We ran PBEsol on monoclinic Ga7P4Sb3 (Cm) (Cm order with 57% unlike pairs) (remark: doubtful: it includes the strain energy of another functional's geometry) and found that its energy relative to the Cm order with 52% unlike pairs is -5.878 meV/atom.